C4BiSbO6 (Cm) by rVV10 (remark: doubtful: two programs disagree under rVV10) => electron effective mass 1.37 electron masses
Ag1 Ga1 S1 Te1 (I212121, orthorhombic) by PBEsol => electron effective mass 0.08 electron masses
RbInS2 (R-3m) by PBEsol => electron effective mass 0.20 electron masses
ordered CsTa0.5Nb0.5O3 (R3m, rhombohedral) by r2SCAN => electron effective mass 1.70 electron masses
MgSnN2 (I-42d) by PBEsol => electron effective mass 0.13 electron masses
Ga4InAs5 (I-4m2) by r2SCAN => electron effective mass 0.04 electron masses
Br1 Cl1 F4 Hf1 K2 (Cm, monoclinic) by vdW-DF3-opt1 => electron effective mass 3.07 electron masses
Ge1 Si2 Sn3 (Imm2, orthorhombic) by LAK => electron effective mass 0.14 electron masses
Ca2PdO4 (Cmmm) by SCAN+rVV10 => electron effective mass 1.26 electron masses
Cd2 Pb1 S3 (Imm2, orthorhombic) by AM05 (remark: doubtful) => electron effective mass 0.68 electron masses
Pb1 S4 Si1 (I-4, tetragonal) by r2SCAN => electron effective mass 0.73 electron masses
Ge1 H6 K2 (Fm-3m, cubic) by mBEEF => electron effective mass 0.45 electron masses